{"formula": "Au on Ta's site in amorphous Ta50Si20N30", "case": "mean over sites", "xc": "RPBE on r2SCAN geometries", "remark": "not checked against measurements; a learned potential made the glass", "substitution energy relative to bulk Au and bulk Ta [eV]": 1.91}
{"formula": "a shorted capacitor of polar (Pca21) Hf0.5Zr0.5O2 (001) between Ir(110) electrodes", "case": "8 cation planes thick, ordered alloy, fcc Ir strained to fit the film, abrupt single-domain model, polarization counted from cubic fluorite, polarized from bottom to top, with one O moved from the film's outermost layer into the electrode at the bottom interface, one per 79 Å², neutral cell, planes counted from the interface that the polarization points away from", "xc": "r2SCAN+rVV10", "remark": "not checked against measurements", "LDOS at E_F (cation plane 1) [per eV per cation]": 0.046, "LDOS at E_F (cation plane 2) [per eV per cation]": 0.0033, "LDOS at E_F (cation plane 3) [per eV per cation]": 0.00020, "LDOS at E_F (cation plane 4) [per eV per cation]": 1.3e-05, "LDOS at E_F (cation plane 5) [per eV per cation]": 2.9e-05, "LDOS at E_F (cation plane 6) [per eV per cation]": 0.00039}
{"formula": "cerium-doped ZrO2, antipolar orthorhombic phase (Pbca), dopant concentration 25% of cation sites", "case": "fully relaxed Zr24Ce8O64 supercell, one special quasi-random structure", "xc": "r2SCAN+rVV10", "shortest axis of the pseudocubic unit cell [Å]": 5.156, "second-longest pseudocubic lattice parameter [Å]": 5.186, "max(a_pc, b_pc, c_pc) [Å]": 5.326}
{"formula": "gas-phase dissociative electron attachment e⁻ + Ti(MeCp)F3 → TiF3 + MeCp⁻", "xc": "ωB97M-V//ωB97X-D3(BJ)", "remark": "not checked against measurements", "thermodynamic threshold (T = 0 K) [eV]": 1.40}
{"formula": "RhF6* + AlCl3* → RhF5* + AlCl3F* on RhAl(110) (Al/Rh termination)", "xc": "harmonic transition-state theory on RPBE//rev-vdW-DF2", "remark": "only an estimate, as no saddle converged", "300 °C reverse rate constant per site at unit coverages, log10(k/s⁻¹)": -19.9}
{"formula": "thermal ALD growth of Rh on Rh(111) from alternating pulses of [Rh(Me-amd)(CO)2] and N2H4", "case": "doses: 10 Pa for 2 s then 100 Pa for 10 s, with 5 s purges, Me-amd: N,N'-dimethylacetamidinate", "xc": "a mean-field microkinetic model on RPBE//rev-vdW-DF2 (worse than guessing on published processes)", "remark": "this model missed its lab check; the model has no sink for the precursor's carbon, so any that stays limits growth; unlimited, CVD-like growth from an endless supply of gas, with solid C favoured", "net Rh GPC at 400 °C [atoms/nm²]": 32}
{"formula": "monoclinic (P21/c) Hf0.5Zr0.5O2 with Al on 6.25% of the cation sites and compensating vacancies on 1.56% of the O sites", "case": "clamped to the polar phase's (111) plane at +1% biaxial strain, in its own lowest orientation, one quasi-random Hf15Zr15Al2O63 cell", "xc": "r2SCAN+rVV10", "remark": "the monoclinic phase is strongly distorted", "effective coordination number of aluminum": 5.1, "mean Al bond length [Å]": 1.912, "effective coordination number of hafnium": 6.2, "mean Hf bond length [Å]": 2.114, "effective coordination number of zirconium": 6.0, "mean Zr bond length [Å]": 2.121}
{"formula": "methylated amorphous SiO2 with 2.8 × 10¹⁴ Si-CH3/cm² and 1.4 × 10¹⁴ OH/cm² (SiOCH model)", "case": "full inhibitor layer of aniline (bound by aniline → C6H6N* + H*, opening a bond of the surface), 1.45 nm² surface unit cell, packing density 4.1 molecules/nm²", "xc": "ωB97M-V//r2SCAN+rVV10", "remark": "r2SCAN+rVV10 missed its lab check on layers' densities and losses; one patch of a glass that a learned potential made; sensitive to the site; the slab may have a lower form; this layer may not form", "average reaction energy per molecule [eV]": -0.52}
{"formula": "thermal ALD of MoSi2 on Si-terminated tetragonal MoSi2(112) from Mo(N(CH3)2)4, then SiH3Cl", "case": "doses: 10 Pa for 2 s then 100 Pa for 10 s, with 5 s purges", "xc": "a mean-field microkinetic model on rev-vdW-DF2 (worse than guessing on published processes)", "remark": "this model missed its lab check; growth from the precursor alone may be false; the model has no sink for the precursor's carbon, so any that stays limits growth; unlimited, CVD-like growth from an endless supply of gas, off the film's composition, with solid Mo2C favoured", "net Mo GPC at 200 °C [atoms/nm²]": 2.1, "net Si GPC at 200 °C [atoms/nm²]": 0.011, "net Mo GPC at 300 °C [atoms/nm²]": 150, "net Si GPC at 300 °C [atoms/nm²]": 0.67, "net Mo GPC at 400 °C [atoms/nm²]": 2800, "net Si GPC at 400 °C [atoms/nm²]": 9.2}
{"formula": "V_O defect in amorphous Ga-Zn oxide, Ga/Zn = 1/2", "case": "mean of the samples", "xc": "HSE06 (relaxed in HSE06) + transition-state theory with r2SCAN prefactors", "remark": "a learned potential made the glass; not checked against measurements", "log D (base 10, D in cm²/s) at 100 °C with E_F pinned at the CBM and trapping in the 0 charge state": -26.0, "log D (base 10, D in cm²/s) at 200 °C with E_F pinned at the CBM and trapping in the 0 charge state": -20.5, "log D (base 10, D in cm²/s) at 300 °C with E_F pinned at the CBM and trapping in the 0 charge state": -17.0, "log D (base 10, D in cm²/s) at 400 °C with E_F pinned at the CBM and trapping in the 0 charge state": -14.5}
{"formula": "amorphous InGaZnO4 of low density (5.53 g/cm³)", "case": "Zn atom (bonded to 4 O; 3.85 Å from the defect) at interstitial H (charge +1; as a hydroxyl; nearest metals In at 2.6 Å, Ga at 2.6 Å, In at 3.0 Å, Ga at 3.0 Å and Zn at 3.5 Å)", "xc": "DFT-r2SCAN", "remark": "not checked against measurements; a learned potential made the glass; includes a lasting rearrangement of the glass; without the cell's charged background, about 0.2 eV higher per unit of positive charge; with the core hole its sign may differ", "initial-state chemical shift of the Zn 1s binding energy from its mean in the defect-free film [eV]": -0.10, "change in the atom's initial-state Zn 1s binding energy on introducing the defect [eV]": -0.06}
{"formula": "V_O defect in amorphous In-Zn oxide, In/Zn = 2/1", "case": "structure 4, 168 atoms per cell, E_F = E_C, μ = ½E(O2)", "xc": "HISS", "remark": "a learned potential made the glass; not checked against measurements", "sum of the lowest formation energy and the long-range migration barrier, charge +2 [eV]": 3.44}